First-principles data

* ReSTe in F-43m, +0.75% biaxial strain in the (001) plane: SevenNet-0 (machine-learned potential) energy difference ΔE with respect to the unstrained lattice 0.388 meV per atom, average in-plane normal stress (+ tensile, − compressive) 0.364 GPa
* PtNi3Ge2Si2 in Pm, +2.4% biaxial strain in the (100) plane: PBEsol electronic DOS in a window of about ±0.2 eV centered on the Fermi energy 0.344 states/eV per atom, energy difference ΔE with respect to the unstrained lattice 10.26 meV per atom, average in-plane normal stress (+ tensile, − compressive) 4.740 GPa